Simulation summary

Q: What does r²SCAN0 give for trigonal CaF6NaNd (P3)?
A: The density is 4.68 g/cm³ and the energy above competing phases is -4 meV/atom.

Q: What does DFT (LDA) give for rhombohedral Mn3NiY2 (R-3m)?
A: The density is 7.70 g/cm³, the energy above competing phases is 159 meV/atom and the states at Fermi level is 1.17 per eV per atom.

Task: estimate the r²SCAN+rVV10 result for trigonal MgTe (P-3m1).
Answer: formation energy -0.96 eV/atom
As measured, MgTe (phase not stated) has a formation enthalpy of -50 kcal/mol (298 K).

Task: estimate the r²SCAN+U result for FeO (Pnma).
Answer: density 5.05 g/cm³
When FeO (wüstite, Fm-3m) is measured, the density is 5.7 g/cm³.

Q: What does r²SCAN+rVV10 give for monoclinic FeLa2Te4 (P2_1)?
A: The largest atomic moment is 3.27 μB, the magnetisation is 0.00 T and the lead of parallel spins over the best other order is -19 meV per magnetic atom.

Q: What does DFT (r2SCAN) give for orthorhombic PbSi6 (Cmmm)?
A: The net magnetic moment is 0.00 μB/atom.

Q: What does DFT-PBEsol give for cubic Fe4GeTi3 (Im-3m)?
A: The bulk modulus is 220 GPa.

Task: estimate the DFT (r2SCAN) result for monoclinic O12Ru2Sr4Te (001) (C2/m).
Answer: surface energy 0.67 J/m2